Computed values

According to LAK on r2SCAN geometries, a Zn atom (bonded to 3 O; to 4 O without the defect; 2.63 Å from the defect) at an O vacancy holding one H (charge +1; as H on metal; the missing O was bonded to 1 In, 1 Ga and 2 Zn; nearest metals Zn at 1.6 Å, In at 2.2 Å, Zn at 2.6 Å, Ga at 3.1 Å and In at 3.4 Å) in amorphous InGaZnO4 (cooled at 270 K/ps) (remark: such values missed their lab check; a learned potential made the glass; includes a lasting rearrangement of the glass) has a C_Q (e²qQ/h) of ⁶⁷Zn of 50.0 MHz.